Within RS-DDH, SnGeSi2O8 [P2] is found to have a calculated maximum gap around the Fermi energy of 5.989 eV and a calculated energy separation between the highest filled and lowest empty states of 5.989 eV.

In substituting for Al (site 2 of 2) in HgAl2Te4 [I-4] (1 in 10) was studied in PBEsol, where its calculated maximum gap around the Fermi energy equals 1.059 eV and its calculated energy separation between the highest filled and lowest empty states equals 1.059 eV.